First-principles data

According to r2SCAN+rVV10, wurtzite Al0.75Sc0.25N with O on 12.5% of the anion sites and compensating vacancies on 4.17% of the cation sites (stress-free, one quasi-random Al34Sc12N42O6 cell) has an effective coordination number of aluminum of 4.0, an average bond distance of Al to its bonded neighbors of 1.887 Å, an effective coordination number of scandium of 4.1, an average bond distance of Sc to its bonded neighbors of 2.076 Å, an effective coordination number of nitrogen of 3.7 and an average bond distance of N to its bonded neighbors of 1.923 Å.